Simulation summary

According to r2SCAN, Ge3MoNb4 [No. 140] has a shear modulus G of 106 GPa, an elastic modulus (E) of 270 GPa, a Poisson's ratio σ of 0.28, a D_calc of 8.73 g/cm³, a bulk modulus of elasticity of 200 GPa and a universal anisotropy index A^U of 0.12. At the HSE06 level, BiCl6Np [No. 148] shows a computed direct band gap of 3.01 eV. At the r2SCAN level, MgPd4Sc2Zn [No. 166] shows an electric field gradient Vzz at Sc of 0.18 ×10²¹ V/m², an EFG asymmetry parameter η at the Sc site of 0.00, a magnitude of the Sc quadrupole coupling constant of 0.971 MHz, a frequency of the uppermost Sc NQR line of 0.208 MHz, an electric field gradient Vzz at Mg of 0.04 ×10²¹ V/m² and an electric field gradient Vzz at Zn of -0.38 ×10²¹ V/m². At the r2SCAN level, La4Ag3Au [P4/mmm] shows an abs. cross section per particle volume (small sphere in water, 400–700 nm) of 29 μm²/μm³ and an abs. cross section per particle volume (small sphere in water, 700–1350 nm) of 7.7 μm²/μm³. According to r2SCAN+U, TlCeCu2F8 [I422] has a Cu–F nearest-neighbor distance of 1.90 angstrom, a Ce–F nearest-neighbor distance of 2.38 angstrom and a Tl–F nearest-neighbor distance of 2.78 angstrom. According to r2SCAN, the 121Sb Mössbauer spectrum of Fe2MgO6Sb [No. 1] has a chemical isomer shift of antimony with respect to InSb of 7.41 mm/s, a quadrupolar coupling constant at the Sb nucleus of 0.90 mm/s, an electric field gradient Vzz at Sb of -2.06 ×10²¹ V/m² and an EFG asymmetry parameter η at the Sb site of 0.45. At the r2SCAN level, SrCaZnAsP [Cmc21] shows an E(VB) − E(VB−1) of 0.00 eV. At the r2SCAN level, rhombohedral FGdO shows a mean combined spin moment of each Gd atom and the polarization it induces of 7 μ_B. According to r2SCAN+U, As2FeH6NO8 [No. 2] has a hole effective mass along [100] of 11 m₀. According to r2SCAN+rVV10, CsYbInTe3 [Cmcm] has an electric field gradient Vzz at Cs of 1.84 ×10²¹ V/m², an EFG asymmetry parameter η at the Cs site of 0.95, a magnitude of the Cs quadrupole coupling constant of 0.153 MHz, a frequency of the uppermost Cs NQR line of 0.030 MHz, an electric field gradient Vzz at In of -8.03 ×10²¹ V/m² and an EFG asymmetry parameter η at the In site of 0.75. According to r2SCAN, Mn2IrGe [P4/mmm] has a manganese 3d occupation number per atom of 5.6, an EF-referenced center of mass of the occupied Mn 3d partial DOS of -3.02 eV, an iridium 5d occupation number per atom of 8.1, an EF-referenced center of mass of the occupied Ir 5d partial DOS of -3.10 eV, a germanium 4s occupation number per atom of 1.5 and an EF-referenced center of mass of the occupied Ge 4s partial DOS of -9.67 eV. At the r2SCAN+U+rVV10 level, Cl2Ni2O8SrTe3 [No. 14] shows a net spin moment of 0.00 Bohr magnetons per atom. At the r2SCAN level, Ga3MnSc3 [No. 12] shows a C44 of 70.4 GPa, a C55 of 53.3 GPa, a C66 of 59.8 GPa, a C15 of 3.3 GPa, a C25 of -1.4 GPa and a C35 of 4.9 GPa. At the r2SCAN+U level, BBr12Ce7 [No. 148] shows a net spin moment of 0.00 Bohr magnetons per atom. At the HSE06 level, Ba6Bi2NSb [No. 14] shows a computed E_gap of 0.99 eV. According to r2SCAN, Sr3WN3 [P63/m] has a tungsten 5d occupation number per atom of 4.0, an EF-referenced center of mass of the occupied W 5d partial DOS of -4.34 eV, a nitrogen 2p occupation number per atom of 4.4 and an EF-referenced center of mass of the occupied N 2p partial DOS of -4.07 eV. At the r2SCAN shifted to the HSE06 gap with spin–orbit coupling level, SrYb(CN2)Cl2 [Cm] shows a refractive index (589 nm, 25° from c) of 1.88, a b-axis refractive index at 589 nm of 1.91 and a refractive index at 589 nm for light polarized at 17° to a of 2.13. At the r2SCAN+U level, Ba3Hf2MoO9 [No. 12] shows an absolute local spin moment on Mo including SOC of 1.09 μ_B. At the r2SCAN+U level, Ca2LaCu2GaO7 [P1] shows a net spin moment of 0.00 Bohr magnetons per atom. At the r2SCAN level, Y3CuZn3 [C2/m] shows a lightness (L*) of 80, an a* (CIELAB colour) of 0.00, a yellowness (b*) of 10 and a C* (CIELAB color) of 10. According to r2SCAN+rVV10, Ac2BiScS6 [P21/c] has a magnitude of the Sc quadrupole coupling constant of 8.03 MHz, a frequency of the uppermost Sc NQR line of 1.70 MHz, an electric field gradient Vzz at Ac of -19.6 ×10²¹ V/m² and an EFG asymmetry parameter η at the Ac site of 0.31. At the r2SCAN+rVV10 level, Cu2Te3Zn [No. 9] shows a Cu–Te nearest-neighbor distance of 2.52 angstrom and a Zn–Te nearest-neighbor distance of 2.61 angstrom. At the r2SCAN+rVV10 level, Br2CsK2ORb [No. 107] shows a cesium 5p occupation number per atom of 5.9, a cesium 5p band centre (filled states only, valence band top at zero) of -9.19 eV, a rubidium 4p occupation number per atom of 6.0, a rubidium 4p band centre (filled states only, valence band top at zero) of -11.91 eV, a potassium 3p occupation number per atom of 6.0 and a potassium 3p band centre (filled states only, valence band top at zero) of -13.75 eV. According to r2SCAN, IrTcZr2 [No. 225] has an average Bader charge of Zr of 1.60 e, an average Bader charge of Tc of -1.07 e and an average Bader charge of Ir of -2.13 e.